Simulation summary

As3Cd2KZn2 in No. 166 / r²SCAN (remark: doubtful: the gap is so narrow that the bands may be inverted) / conduction-band effective mass 0.04 m₀
lead orthogermanate in No. 62 / r²SCAN (remark: doubtful) / conduction-band effective mass 0.52 m₀